DFT results

Task: estimate the BEEF-vdW result for BaCa3S4 [P4/mmm] (2 GPa).
Answer: volume 25.6 Å³/atom

Task: estimate the DFT-r2SCAN result for BaAg2PtAu [I4mm].
Answer: phonon-limited resistivity at 300 K 14.6 μΩ cm

Task: estimate the optB88-vdW result for CuAu2BiSe4 [I-42m] (remark: doubtful: it includes the strain energy of another functional's geometry).
Answer: energy of formation -0.02 eV/atom

Task: estimate the mBEEF result for AgSn4 [Ccce].
Answer: density of states within about 0.4 eV of the Fermi level 0.440 states/eV per atom